Simulation summary

We ran a mean-field microkinetic model on optB88-vdW//rev-vdW-DF2 (worse than guessing on published processes) on thermal Ru ALD on a Ru(0001) substrate (precursor: Ru(ethylbenzene)(1,3-butadiene), first co-reactant: O2, second co-reactant: H2) (doses: 10 Pa for 2 s then 100 Pa for 10 s then 100 Pa for 10 s, with 5 s purges, PhEt: ethylbenzene) (remark: this model missed its lab check; the precursor already loosens a ligand as it lands; the model has no sink for the precursor's carbon, so any that stays limits growth; self-limited growth) and found that its net Ru growth per cycle at 200 °C is 1.6 atoms/nm² and its net Ru growth per cycle at 400 °C is 1.9 atoms/nm².